1. Au5In (R32), (11-20) surface: r2SCAN surface formation energy 0.8 J/m^2
2. MgXe7I8F56(010) surface (C2/m, no. 12): r2SCAN+rVV10 surface formation energy 0.2 J/m^2
3. In4Se3S2(20-3) surface (C2/m, no. 12): r2SCAN+rVV10 surface formation energy 0.3 J/m^2
4. ErRhSn(30-32) surface (P-62m, no. 189): r2SCAN surface formation energy 1.3 J/m^2
5. Ag3BiTe4 (I-42m), (112) surface: r2SCAN+rVV10 surface formation energy 0.3 J/m^2
6. SrPd2Pt3(11-20) surface (P6/mmm, no. 191): r2SCAN surface formation energy 1.6 J/m^2
7. CdInPS(01-18) surface (R3m, no. 160): r2SCAN+rVV10 surface formation energy 0.7 J/m^2
8. Ti3MoB4(012) surface (Pm, no. 6): r2SCAN surface formation energy 3.1 J/m^2
9. Th3Ge2(111) surface (P4/mbm, no. 127): r2SCAN surface formation energy 1.3 J/m^2
10. Be8Sn7SiAs12P4(021) surface (P1, no. 1): r2SCAN (remark: may be polar) surface formation energy 1.0 J/m^2
11. BaAl2Si2(001) surface (Pnma, no. 62): r2SCAN surface formation energy 0.8 J/m^2
12. anhydrite (CaSO4) (Cmcm), (001) surface: r2SCAN+rVV10 surface formation energy 0.6 J/m^2